Computed values

Calculations on the boron-iron pair (BGa–FeGa) in hexagonal gallium(III) nitride (charge +1, spin 3, about C1 symmetry, nucleus: Ga with 4 N at 1.95 to 1.96 Å, 3.23 Å from the atom with the most spin) with PBEsol on HSE06 geometries (remark: a state with opposed spins is lower; not HSE06's ground state) yield a nuclear quadrupole coupling constant (NQCC) of gallium-69 of -2.68 MHz and a local spin population from Voronoi analysis of 0.015 electrons. With r²SCAN on HSE06 geometries, we obtain for the iron-silicon pair (FeGa–SiGa) in monoclinic gallium(III) oxide (charge +1, spin 5/2, on the Ga site with 4 O at a mean 1.84 Å and the Ga site with 6 O at a mean 2.00 Å, about Cs symmetry, nucleus: Ga with 4 O at 1.83 to 1.86 Å, 3.28 Å from the atom with the most spin, mean of 2 alike) a nuclear quadrupole coupling constant (NQCC) of gallium-69 of 13.1 MHz and a local spin population from Voronoi analysis of 0.006 electrons.